Calculated properties

| Crystal | Symmetry | System | Theory | Remark | Result | experimental value |
|---|---|---|---|---|---|---|
| Sb2SeTe2 | P1, No. 1 | neutral Se-site vacancy (3-fold site), 30-atom host supercell, chemical potentials taken from the elemental phases | PET-OMAD-S+D3(BJ) (machine-learned potential) | - | formation energy 1.41 eV | - |
| Pb3Sn2S4Se(11-20) surface | R3m, No. 160 | 4.2-Å-thick slab | PET-MAD-S 1.6 (machine-learned potential) | - | surface energy 0.16 J/m² | - |
| YSc3InN5(010) surface | Imm2, No. 44 | 6.9-Å-thick slab | r2SCAN | - | ionization energy 3.80 eV | - |
| Sr2ZrTiO6 | Fm-3m | - | r2SCAN | doubtful: it includes the strain energy of another functional's geometry | energy of mixing from SrTiO3 and SrZrO3 in the Pm-3m structure 0.601 meV/atom | - |
| ZnGeAs2 | R3m | neutral Li interstitial, 28-atom cell, from the pure elements | PBE | doubtful: it includes the strain energy of another functional's geometry | formation energy -0.62 eV | - |
| ordered AlAs0.8Sb0.2(11-20) surface | R3m, No. 160 | 4.1-Å-thick slab | HSE06 | - | computed band gap 2.46 eV | - |
| ordered Na0.5Li0.5Ta0.5Nb0.5O3 | R3, No. 146 | - | MACE-MPA-0+D3(BJ) (machine-learned potential) | - | volume 11.5 Å³ per atom | - |
| Zr2InC MAX phase | P63/mmc | - | SevenNet-l3i5 (machine-learned potential) | - | volume 18.7 Å³ per atom | - |
| KTaO3 | Pm-3m | Pb substituting for K, 25% Pb | r2SCAN | doubtful: the moment doesn't fit the electron count, so bands are partly filled on this k-mesh | net spin moment of the cell 0.625 μB; largest spin moment on one atom 0.136 μB | - |
| AuIn4(110) surface | Ccce, No. 68 | 11.4-Å-thick slab | PBEsol | - | density of states within about 0.2 eV of the Fermi level 0.388 states/eV per atom | - |
| Ge3Si | P-6m2 | neutral Ge vacancy (site 2 of 3), 32-atom cell | r2SCAN | - | mean outward shift of the defect site's first shell of neighbours -0.138 Å; largest shift of a host atom 0.385 Å | - |
| ordered Cd0.5Zn0.5S | - | (11-20) film, approximately 8 Å thick, indexed in the ordered unit cell, with Te on the outermost S sites | r2SCAN | - | computed band gap 2.67 eV | - |
| Si3H | P-3m1, No. 164 | sheet, 1-layer | rev-vdW-DF2 | - | height between the outermost atoms 10.12 Å; lattice constant a 3.852 Å | - |
| Sr3AlN3 | P6_3/m, No. 176 | - | PBEsol | - | computed band gap 0.51 eV | - |
| ordered PbSe0.8Te0.2 | C2/m, No. 12 | - | optB86b-vdW | doubtful | electron effective mass 0.12 electron masses | - |
| ordered Hf0.5Ti0.5O2(001) surface | P2_1/c, No. 14 | 10.4-Å-thick slab | PBE | - | ionization energy 6.54 eV | - |
| MnNbSi2 | P21 | (001) surface, 9.5 Å film | PBEsol | - | density of states within about 0.2 eV of the Fermi level 0.666 states/eV per atom; spin polarisation near the Fermi level -4.70 %; largest spin moment on one atom 2.304 μB | - |
| rutile SnO2 | P42/mnm | neutral O interstitial, under +3% of biaxial strain in the (001) plane, 24-atom cell, O-rich | PBEsol | doubtful: it includes the strain energy of another functional's geometry | formation energy 1.90 eV | - |
| ordered Mg0.75Zn0.25O | Pm-3m, No. 221 | - | SevenNet-0 (machine-learned potential) | - | volume 9.8 Å³ per atom | - |
| TiO2 | Pnma | - | PBEsol | - | lattice constant a 5.886 Å; lattice constant b 3.719 Å; lattice constant c 9.049 Å; density 2.678 g/cm³; mean distance to the nearest neighbour 1.826 Å; shortest distance between two atoms 1.771 Å | TiO2 (phase not stated): density = 4.25 g/cm³ (theoretical density) |
| AgCd | Pm-3m | (110) surface, 14.1 Å film | PW91 | doubtful | density of states within about 0.2 eV of the Fermi level 0.291 states/eV per atom | - |
| CdZnSeTe | R3m | (11-20) surface, 6.6 Å film | WC | - | electron affinity 3.68 eV | - |
| Ni2AuSn | Fm-3m, No. 225 | - | PW91 | - | density of states within about 0.4 eV of the Fermi level 0.545 states/eV per atom | - |
| α-SnO | - | substitutional Cu on the Sn site, doped at 1 in 16, biaxially strained by -0.75% in the (001) plane | r2SCAN | - | density of states within about 0.4 eV of the Fermi level 0.091 states/eV per atom; spin polarisation near the Fermi level -45.08 %; net spin moment of the cell 0.908 μB; largest spin moment on one atom 0.585 μB | - |